First-principles data

crystal; space group; system; theory; result
calcite-type VBO3; R-3c; ion: H, by: interstitial, directions: 3; a search for hops corrected in HSE06 (with a learned potential, which alone relaxed some or all structures); HSE06 hydrogen interstitial migration energy for three-dimensional diffusion 1.282 eV
Ba16PrSc7Mo8O48; Fmmm; -; r²SCAN+U; "calculated density 6.19 g/cm3; energy relative to competing phases 9 meV per atom"
Ga3O3(AsO4); R3m, no. 160; -; r²SCAN; volume per atom 11.6 Å³ per atom
Ti2MoGe2; P4/mbm, no. 127; (2 2 1) facet; r²SCAN; work function φ 4.33 eV